Calculated properties

Q: What does r²SCAN ΔSCF on r²SCAN+rVV10 geometries give for a surface Ru atom (bonded to 2 H and 9 Ru, and to C of the adsorbate; 0.1 Å above the adsorbate-free surface's top heavy atom; one of 3 alike) beside intact adsorbed CF on Ru(0001) with 1 ML of H in fcc sites (adsorbate coverage of 0.99 per nm²) (remark: its lab check passed, but had no case like this; at best metastable, as a reacted form is lower; a bond of the surface opens)?
A: The core-level Ru 3d5/2 binding energy (from the Fermi level, calibrated to one measured line) is 279.79 eV, the core-level Ru 3d5/2 binding-energy shift (relative to the substrate's own line) is -0.20 eV, the initial-state part of the Ru 3d5/2 shift (relative to the substrate's own line) is -0.22 eV and the final-state (screening) part of the Ru 3d5/2 shift (relative to the substrate's own line) is 0.02 eV.